DFT results

crystal, case, theory, remark, result
amorphous SiO2 with a surface OH density of 4.1 nm⁻², "reaction O-H* + SiHCl3 → O-SiCl3* + H2 (first ligand exchange), simulation box cross-sectional area: 1.45 nm2", RPBE//r2SCAN+rVV10, not checked against measurements; one patch of a glass that a learned potential made, "adsorption energy prior to reaction (negative values indicate binding) 0.24 eV; E_rxn (non-interacting reactants to non-interacting products) -0.51 eV; ΔE from infinitely separated reactants to infinitely separated products for the best of the sites tested -0.61 eV; energy of reaction with all products still adsorbed, relative to the isolated reactants -0.48 eV; desorption energy E_des of the gaseous product -0.03 eV"
(2×1)-reconstructed Si(100) carrying one Cl on every dimer atom, "etch step Cl2(g) → Cl (near the surface, with no covalent bond to it) + Cl (on a further Si), with none of the surface's bonds parted (the first reaction of Cl2 near the Si-Ge back bond of (*Ge)SiCl3; once the site has reacted with 2 Cl2; Ge in place of two of the site's Si neighbours), periodic surface cell, 1.18 nm² in area", r2SCAN+rVV10, not checked against measurements; includes the strain of a crowded layer, "pre-reaction adsorption energy, negative for a bound state -0.20 eV"